First-principles data

With SevenNet-0 (machine-learned potential), we obtain for a neutral Ga monovacancy (VGa) (site 2 of 3) in trigonal Ga₃InSc₄N₈ (P3m1) (48-atom cell, from the pure elements) (remark: doubtful: the cells may differ in a second way, such as a distortion that only some of them made, so their differences needn't come from the stated change) an E_form of 4.4 eV.
Calculations on a neutral Sb-on-As antisite (SbAs) in tetragonal ordered GaAs₀.₂₅Sb₀.₇₅ (P4̄m2) (32-atom cell, from the pure elements) with HSE06 hybrid DFT (remark: doubtful: it includes the strain energy of another functional's geometry) yield an E_form of 0.3 eV.
Calculations on a Cd-on-Ta substitution (CdTa) in tetragonal PdTa (P4/nmm) (1 in 16) with DFT (PBEsol) yield an energy of substitution of 0.8 eV.
With DSH, we obtain for a neutral N vacancy (site 2 of 5) in GaAl7N8 (Fmm2) (64-atom cell) a calculated largest Eg near the Fermi energy of 2.355 eV, a calculated HOMO-LUMO gap of 2.088 eV, a net spin magnetisation per cell of 1 μB and a maximum spin magnetic moment on a single atom of 0.080 μB.
With HISS, we obtain for orthorhombic BiSn₃Au₆ (1 0 0) (Cmc2₁) (9.3 Å film) (remark: doubtful: it includes the strain energy of another functional's geometry) a surface energy γ of 0.4 J/m².
Calculations on orthorhombic AlInAsSb (1 0 0) (Pmmn) (22.5 Å film) with r2SCAN meta-GGA (remark: doubtful: it includes the strain energy of another functional's geometry) yield a surface energy γ of 0.2 J/m².
Calculations on a (112̄0) thin film of IrKS₂ (about 11 Å thick (on the ordered crystal's own axes), with Ag for the outermost K) with DFT (PBEsol) yield an ionization potential of 5.1 eV.
With r2SCAN meta-GGA, we obtain for Cs4KH5 (R-3m) a V/N of 30 A^3/atom.
Calculations on the (001) surface of YAgSe2 (P212121) (20.4 Å film) with r2SCAN+rVV10+SOC yield an ionization potential of 6.1 eV.
Calculations on tetragonal Cu₂BaP₂ (1 0 0) (P4/nmm) (6.3 Å film) with MACE-MPA-0 (machine-learned potential) yield a surface energy γ of 0.6 J/m².
With HSE06 hybrid DFT, we obtain for rhombohedral TlKI₂ (R3̄m) a calculated largest Eg near the Fermi energy of 3.817 eV and a calculated HOMO-LUMO gap of 3.817 eV.
With r2SCAN+rVV10+SOC, we obtain for a neutral Se-on-W antisite (next to 4 S and 2 Se) in W2S3Se (Imm2) (24-atom cell, from the pure elements) (remark: doubtful: it includes the strain energy of another functional's geometry) an E_form of 6.2 eV.
With DFT (PBEsol), we obtain for Au substituting for Fe in WFe4Zn (F-43m) (1 in 16) a DOS near EF (about ±0.4 eV) of 0.943 states/eV per atom, a spin polarization P close to the Fermi level of -9.27 %, a net spin magnetisation per cell of 19.38 μB and a maximum spin magnetic moment on a single atom of 1.544 μB.
Calculations on monoclinic Sn₃MoHfSe₁₀ (Cm) with TM yield a DOS near EF (about ±0.4 eV) of 0.335 states/eV per atom.
With PET-MAD-S 1.6 (machine-learned potential), we obtain for cubic Hf₂C (1 1 0) (Fd3̄m) (8.1 Å film) a surface energy γ of 2.8 J/m².
Calculations on an Ag-on-Pd substitution (AgPd) (14-fold site) in tetragonal Pd₅Mg₂P₂ (P4/mmm) (1 in 20) with DFT (PBEsol) yield a DOS near EF (about ±0.4 eV) of 0.244 states/eV per atom.